Crystal & System & Functional & Remark & Result \\
\hline
Im-3m Mo(111) on P3121 Se(10-10) & - & r²SCAN+rVV10 with HSE06 band edges & this method failed a lab check: a barrier's change between two metals on one substrate & n-type Schottky barrier height 1.21 eV; p-type Schottky barrier height 0.37 eV \\
trigonal Co₂AlSi₂(112̄0)/cubic GaP(110) Schottky contact & - & r²SCAN+rVV10 with HSE06 band edges & this method failed a lab check: a barrier's change between two metals on one substrate & n-type Schottky barrier height 1.15 eV; p-type Schottky barrier height 1.06 eV \\
SrSi on Si(110), with segregated S & - & r²SCAN with HSE06 band edges & this method failed its lab check & n-type Schottky barrier height 0.54 eV; p-type Schottky barrier height 0.58 eV \\
tetragonal NbAs(103)/rhombohedral KErS₂(101̄4) Schottky contact & - & r²SCAN+rVV10 with HSE06 band edges & this method failed a lab check: a barrier's change between two metals on one substrate; 4f levels left out & n-type Schottky barrier height 1.39 eV; p-type Schottky barrier height 1.81 eV \\
Ge(001)–Hf₂Ni interface & - & r²SCAN with HSE06 band edges & this method failed its lab check & n-type Schottky barrier height 0.40 eV; p-type Schottky barrier height 0.25 eV \\
TiAl(101) on top of KCl(001) & - & r²SCAN+rVV10 with HSE06 band edges & - & n-type Schottky barrier height 1.78 eV \\
tetragonal Ta₂Se(001)/orthorhombic SrBi₂Ta₂O₉(100) Schottky contact & - & r²SCAN+rVV10 with HSE06 band edges & this method failed a lab check: a barrier's change between two metals on one substrate & n-type Schottky barrier height 0.12 eV; p-type Schottky barrier height 3.61 eV \\
Be on AlN(0001) & - & r²SCAN with HSE06 band edges & this method failed its lab check & n-type Schottky barrier height 2.84 eV; p-type Schottky barrier height 2.77 eV \\
hexagonal Ni₃N(0001)/hexagonal TlInS₂(0001) Schottky contact & - & r²SCAN+rVV10 with HSE06 band edges & this method failed a lab check: a barrier's change between two metals on one substrate & n-type Schottky barrier height 0.04 eV; p-type Schottky barrier height 0.74 eV \\
Fd-3m TiW(100) [bcc (100)] on Pnma Sr2Ge(100) & - & r²SCAN+rVV10 with HSE06 band edges & this method failed a lab check: a barrier's change between two metals on one substrate & n-type Schottky barrier height 0.21 eV; p-type Schottky barrier height 0.57 eV \\
P-3m1 Ag2F(10-10) on Pnma Sn2S3(001) & - & r²SCAN+rVV10 with HSE06 band edges & this method failed a lab check: a barrier's change between two metals on one substrate & n-type Schottky barrier height 0.38 eV; p-type Schottky barrier height 0.85 eV \\
Cu(111) on top of YOF(0001) & - & r²SCAN+rVV10 with HSE06 band edges & - & n-type Schottky barrier height 3.31 eV \\
Si(110)–ZrSi₂ interface, with segregated Sb & - & r²SCAN with HSE06 band edges & this method failed its lab check & n-type Schottky barrier height 0.35 eV; p-type Schottky barrier height 0.77 eV \\
VPt2 on Ga2AsSb(110) & - & r²SCAN with HSE06 band edges & this method failed its lab check & n-type Schottky barrier height 0.18 eV; p-type Schottky barrier height 0.23 eV \\
interfacial phosphorus impurity on germanium lattice sites, NiGe(010) on Ge(001) & impurity sheet density 1.55×10¹⁴ cm⁻² & HSE06 & a lone dopant may differ; an idealized interface; the same calculation in r2SCAN failed its lab check & n-type Schottky barrier height 0.63 eV; p-type Schottky barrier height 0.12 eV \\
ZrSi2 on AlAs(001) & - & r²SCAN with HSE06 band edges & this method failed a lab check: a barrier's change between two contacts on one III–V crystal; this method failed a lab check: a barrier's change between two nitrides or other such compounds on Si or Ge & n-type Schottky barrier height 1.03 eV; p-type Schottky barrier height 0.96 eV \\
GaN(0001̄)–Sc₃RuC₄ interface & - & r²SCAN with HSE06 band edges & this method failed its lab check & n-type Schottky barrier height 0.26 eV; p-type Schottky barrier height 2.89 eV \\
Rh2Ge on GaN(000-1) & - & r²SCAN with HSE06 band edges & this method failed its lab check & n-type Schottky barrier height 1.52 eV; p-type Schottky barrier height 1.63 eV \\
Ir(111) on SrF2(111) (fluorite structure) & - & r²SCAN+rVV10 with HSE06 band edges & - & n-type Schottky barrier height 4.23 eV \\
4H-SiC(0001̄)–NiAs₂ interface & - & r²SCAN with HSE06 band edges & this method failed its lab check & n-type Schottky barrier height 1.32 eV; p-type Schottky barrier height 1.81 eV \\
α-Ga₂O₃(0001)–VZn₃ interface & - & r²SCAN with HSE06 band edges & this method failed its lab check & n-type Schottky barrier height 0.87 eV; p-type Schottky barrier height 3.75 eV \\
monolayer MoSSe (S side down) on Tl(10-10) & - & r²SCAN+rVV10 with HSE06 band edges & this method failed a lab check: a barrier's change between two contacts, against spectra & n-type Schottky barrier height 0.187 eV; p-type Schottky barrier height 1.76 eV \\
Mo3Ga on c-BN(110) & - & r²SCAN with HSE06 band edges & this method failed its lab check & n-type Schottky barrier height 3.36 eV; p-type Schottky barrier height 2.42 eV \\
tetragonal SrNb₄O₆(001)/rhombohedral InSe(0001) Schottky contact & - & r²SCAN+rVV10 with HSE06 band edges & this method failed a lab check: a barrier's change between two metals on one substrate & n-type Schottky barrier height -0.25 eV; p-type Schottky barrier height 1.38 eV \\
CdSe(0001)–Li interface & - & r²SCAN with HSE06 band edges & this method failed a lab check: a barrier's change between two contacts on one III–V crystal; this method failed a lab check: a barrier's change between two nitrides or other such compounds on Si or Ge & n-type Schottky barrier height -1.22 eV; p-type Schottky barrier height 2.64 eV \\
a-MgSrO₂/GaN insulator-semiconductor interface & - & r²SCAN with hybrid band edges & a learned potential made the glass; this method failed a lab check: barrier for electrons & conduction band offset (MgSrO₂ relative to GaN) 1.052 eV \\
AlN(0001)–Pd₃Sn interface & - & r²SCAN with HSE06 band edges & this method failed its lab check & n-type Schottky barrier height 2.56 eV; p-type Schottky barrier height 3.05 eV \\
Ir(111) on TiO2(101) (rutile structure) & - & r²SCAN+rVV10 with HSE06 band edges & - & n-type Schottky barrier height 0.96 eV \\
Pm-3m YB6(111) on Pnma GeS(100) & - & r²SCAN+rVV10 with HSE06 band edges & this method failed a lab check: a barrier's change between two metals on one substrate & n-type Schottky barrier height 0.74 eV; p-type Schottky barrier height 0.95 eV \\
c-BN(001)–Lu₃Si₅ interface & - & r²SCAN with HSE06 band edges & this method failed its lab check & n-type Schottky barrier height 3.37 eV; p-type Schottky barrier height 2.41 eV \\
P-3m1 Sc2C(0001) on R-3m NaHF2(11-20) & - & r²SCAN+rVV10 with HSE06 band edges & this method failed a lab check: a barrier's change between two metals on one substrate & n-type Schottky barrier height 1.59 eV; p-type Schottky barrier height 7.82 eV \\
Si(110)–LuSi interface, with segregated Pt & - & r²SCAN with HSE06 band edges & this method failed its lab check & n-type Schottky barrier height 0.61 eV; p-type Schottky barrier height 0.50 eV \\